Computed values

- C3 Pt2 Si3 Sn2 [P3m1], lattice fixed to that of Ge2Si3C3Sn2: rVV10 density of states within about 0.2 eV of the Fermi level 0.359 states/eV per atom
- WTiO4 [Cmmm], -3% uniaxial strain along [100]: DFT (PBE) density of states within about 0.2 eV of the Fermi level 0.630 states/eV per atom, energy relative to the unstrained cell 15.89 meV/atom, uniaxial stress, positive in tension -14.97 GPa
- TiCu [R-3m]: LDA (VWN) density of states within about 0.2 eV of the Fermi level 1.081 states/eV per atom, mean Fermi velocity 3.420 10⁵ m/s
- Au1 Li3 Sb2 Sr1 [R3m]: DFT-LDA density of states within about 0.2 eV of the Fermi level 0.073 states/eV per atom
- As1 Si1 V6 [Pm-3]: SCAN density of states within about 0.2 eV of the Fermi level 0.979 states/eV per atom
- Bi1 Na2 Sb1 Sc1 [P4/nmm]: rVV10 density of states within about 0.2 eV of the Fermi level 0.784 states/eV per atom
- ordered Ta0.5Nb0.5P [R-3m], lattice fixed to that of TaNbAs2: WC density of states within about 0.2 eV of the Fermi level 0.883 states/eV per atom
- GaBNSb [P3m1]: LDA (VWN) density of states within about 0.2 eV of the Fermi level 0.143 states/eV per atom
- Pb1 S2 Sn1 [P3m1], lattice fixed to that of PbZnS2: DFT-LDA density of states within about 0.2 eV of the Fermi level 0.428 states/eV per atom, mean Fermi velocity 4.792 10⁵ m/s
- MnCoSeTe, sheet: DFT-LDA density of states within about 0.2 eV of the Fermi level 0.925 states/eV per atom, spin polarisation near the Fermi level -40.26 %, largest spin moment on one atom 1.370 μB
- Mo2 Re1 S3 Se3, 2D sheet: DFT (PBE) density of states within about 0.2 eV of the Fermi level 0.442 states/eV per atom
- Si5Ge2Sn3 [R3m], at 6 GPa: DFT-LDA density of states within about 0.2 eV of the Fermi level 0.117 states/eV per atom
- ordered Hf0.5Ti0.5Te2 [P-3m1]: r2SCAN+SOC density of states within about 0.2 eV of the Fermi level 0.348 states/eV per atom
- CdSe [Fm-3m]: revTPSS (remark: doubtful) density of states within about 0.2 eV of the Fermi level 0.116 states/eV per atom
- Te4 W1 Zr1 [P2/m]: optB88-vdW density of states within about 0.2 eV of the Fermi level 0.684 states/eV per atom
- N2 Ta1 Zn1 [P-6m2], lattice fixed to that of MnTaN2: DFT (PBE) density of states within about 0.2 eV of the Fermi level 0.412 states/eV per atom, mean Fermi velocity 3.727 10⁵ m/s
- ordered Sn0.2Ge0.2Si0.6 [R3m], under biaxial strain of -1% in the (0001) plane: DFT (PBEsol) density of states within about 0.2 eV of the Fermi level 0.090 states/eV per atom, energy relative to the unstrained cell 2.437 meV/atom, mean in-plane stress, positive in tension -1.587 GPa
- Al2 Cu1 [I4/mmm], under biaxial strain of +2.4% in the (001) plane: SCAN density of states within about 0.2 eV of the Fermi level 0.372 states/eV per atom, mean Fermi velocity 10.99 10⁵ m/s
- Fe2 Mn1 Ni3 [P4/mmm]: DFT (PBEsol) density of states within about 0.2 eV of the Fermi level 1.016 states/eV per atom, spin polarisation near the Fermi level 23.58 %, largest spin moment on one atom 2.473 μB
- Ga3 Pt5 [Cmmm], at a pressure of 5 GPa: DFT (PBEsol) density of states within about 0.2 eV of the Fermi level 0.339 states/eV per atom
- Mg1 Na1 Pt4 [P-6]: DFT (PBEsol) density of states within about 0.2 eV of the Fermi level 0.503 states/eV per atom
- Co3 Fe1 [P4/mmm]: DFT-LDA density of states within about 0.2 eV of the Fermi level 1.221 states/eV per atom, mean Fermi velocity 2.838 10⁵ m/s, spin polarisation near the Fermi level -52.94 %, largest spin moment on one atom 2.391 μB
- NbSe2, sheet: DFT (PBEsol) density of states within about 0.2 eV of the Fermi level 0.901 states/eV per atom
- MgCuAsCl [I-4m2]: DFT (PBE) density of states within about 0.2 eV of the Fermi level 0.434 states/eV per atom
- TiFe [Pm-3m]: WC (remark: doubtful) density of states within about 0.2 eV of the Fermi level 0.290 states/eV per atom
- Ba2 Fe1 O6 Ta1 [P4/mmm], under biaxial strain of -3% in the (001) plane: vdW-DF-cx (remark: not the ground state) density of states within about 0.2 eV of the Fermi level 0.216 states/eV per atom, spin polarisation near the Fermi level -51.55 %, largest spin moment on one atom 3.227 μB
- HfTi3N2 [Amm2]: SCAN density of states within about 0.2 eV of the Fermi level 0.445 states/eV per atom
- P2 Si1 Zn1 [P3m1]: DFT (PBE) density of states within about 0.2 eV of the Fermi level 0.212 states/eV per atom, mean Fermi velocity 3.376 10⁵ m/s
- ordered Hf0.25Ti0.75Si [Pm], under biaxial strain of +1% in the (001) plane: optB86b-vdW density of states within about 0.2 eV of the Fermi level 0.303 states/eV per atom
- P1 Ta1 [Fm-3m]: optB88-vdW density of states within about 0.2 eV of the Fermi level 0.700 states/eV per atom, mean Fermi velocity 7.288 10⁵ m/s
- Sr2BiNbO6 [P4/mmm]: MS2 density of states within about 0.2 eV of the Fermi level 0.137 states/eV per atom
- Li2Fe2PAs [P4mm]: DFT (PBEsol) density of states within about 0.2 eV of the Fermi level 0.570 states/eV per atom